Simulation summary

- orthorhombic Rb2SICl3Br2 (space group Fmm2): r2SCAN (remark: doubtful) hole mass (harmonic mean over directions) 1.046 m_e
- monoclinic V3TaTi2C4 (space group C2): r2SCAN density 6.891 g/cm³, mean distance to the nearest neighbour 2.046 Å, lattice constant a 5.106 Å, lattice constant b 9.238 Å, lattice constant c 5.106 Å, β of the conventional cell 107.2 °
- LaInS2 (space group R-3m): optB88-vdW lowest optical phonon at the zone centre (negative if imaginary) 50.59 cm⁻¹
- Sc4Zn3AgSn4 (space group Imm2): r2SCAN lowest optical phonon at the zone centre (negative if imaginary) -66.24 cm⁻¹
- orthorhombic ordered Cd0.5Hg0.5S (space group Pmc21): MVS calculated smallest direct gap 1.488 eV
- orthorhombic Mg3BeSe2Te2 (space group Pmm2): HSE06 calculated smallest direct gap 2.883 eV
- tetragonal SrLiAs (space group P4/nmm): PBEsol formation energy -1.04 eV per atom
- rhombohedral CoCd2MgO4 (space group R3m): HSE06 (remark: not the ground state; doubtful: it includes the strain energy of another functional's geometry) formation energy -1.51 eV per atom